Simulation summary

compound & symmetry & functional & result \\
\hline
LuAlF6 & I4/m & r2SCAN meta-GGA & ion-clamped dielectric constant 1.93; frequency of the softest optical mode at the Brillouin-zone center -25 cm^-1; highest Γ-point phonon frequency including LO–TO splitting 718 cm^-1 \\
LiInTe2 & I222 & r2SCAN meta-GGA & ion-clamped dielectric constant 7.37 \\
BeP2O6 & I-42m & r2SCAN meta-GGA & ion-clamped dielectric constant 2.06 \\
NaTlCl4 & P4/nbm & r2SCAN meta-GGA & ion-clamped dielectric constant 2.93; lowest optical phonon frequency -38 cm^-1; highest Γ-point phonon frequency including LO–TO splitting 307 cm^-1 \\